Simulation summary

formula & symmetry & system & theory & DOS near E$_F$ (about ±0.2 eV) [states/eV per atom] \\
\hline
TiIrPdCu & F-43m, No. 216 & (110) face, 6.4 Å thick film & HSE & 0.342 \\